DFT results

Within DFT (r2SCAN), Sc3AgS (Pnma) is found to have a modulus of rigidity of 35 GPa and a Young's modulus of 91 GPa. CuAlGeSe4 (I-4) was studied in DFT (r2SCAN), where its modulus of rigidity equals 28 GPa and its Young's modulus equals 70 GPa. Within DFT (r2SCAN), NbAs (P-6m2) is found to have a modulus of rigidity of 104 GPa and a Young's modulus of 259 GPa. Cs2(OH)Cl (P2_1/m) was studied in r2SCAN+rVV10, where its modulus of rigidity equals 6 GPa and its Young's modulus equals 15 GPa.